First-principles data

In2 Pt2 Sr1(010) (C2/m), 8.8 Å thick by HSE06 => work function 3.74 eV
Fe1 Ga1 Sc4, film with its surfaces parallel to the (010) planes, slab thickness of about 12 Å, surface indexed in the ordered cell by PBEsol => work function 3.39 eV
Ti5O2, (001) film, about 8 Å thick, with V for the outermost Ti by PBEsol => work function 3.32 eV
As1 Hf4 P2 Sb1(11-20) (P-6m2), 5.6 Å thick by PBEsol => work function 4.12 eV
Al1 La2 Si1(010) (Amm2), 11.2 Å thick by PBEsol+SOC => work function 3.13 eV
Ti2PtNi2 (P4/mbm), (100) surface, 13.4 Å film by r2SCAN => work function 3.96 eV
PtAg (Pmmn), (010) surface, 7.1 Å film by LDA => work function 5.52 eV
Ba1 Ga2 Ir1(11-20) (R-3m), 8.6 Å thick by r2SCAN => work function 3.18 eV
In1 Mg1 Pt1, film with its surfaces parallel to the (100) planes, around 14 angstroms thick, outermost indium swapped out for aluminum by HSE06 => work function 3.78 eV
Au2 Mg2 Y1(100) (I4/mmm), 8.1 Å thick by TM => work function 3.68 eV
Cr1 Ir2 Pd1(11-20) (R-3m), 13.4 Å thick by PBEsol => work function 4.79 eV
Ba5Mg4In4 (C2/m), (101) surface, 14.1 Å film by PBEsol => work function 2.57 eV
CaAuIn (Pnma), (100) surface, 14.6 Å film by PBEsol => work function 2.84 eV
Sr2Cu (C2/m), (010) surface, 8.6 Å film by HSE06 => work function 2.70 eV
Ge2 Mo1 Si4 Ta2(001) (C2), 19.8 Å thick by r2SCAN => work function 4.16 eV
Al2 Au2 Sr1(100) (I4/mmm), 8.6 Å thick by PBEsol => work function 3.77 eV
Ba1 Ga1 Pd1, film with its surfaces parallel to the (110) planes, roughly 10 angstroms thick, using the ordered phase's crystallographic axes, outermost barium atoms replaced by strontium by PBEsol => work function 2.57 eV
Ni2 Pd1 Pt1(11-20) (R3m), 6.7 Å thick by PBEsol => work function 4.82 eV
Al2 Co3 Ti1(010) (Cmmm), 6.1 Å thick by BEEF-vdW => work function 4.88 eV
Al4 Co1 Ti1, film with its surfaces parallel to the (010) planes, roughly 10 angstroms thick, using the ordered phase's crystallographic axes, outermost aluminum atoms replaced by platinum by r2SCAN => work function 4.58 eV
Al3 In2 Pd1 Y3(10-10) (P-62m), 18.5 Å thick by HSE06 => work function 3.57 eV
MgSc2B6 (P6/mmm), (10-10) surface, 18.6 Å film by mBEEF => work function 3.88 eV
Ni3 W1(10-10) (P63/mmc), 8.7 Å thick by MS-B86bl => work function 4.74 eV
MgNi6Ge6 (P6/mmm), (10-11) surface, 7.6 Å film by r2SCAN+rVV10 => work function 4.79 eV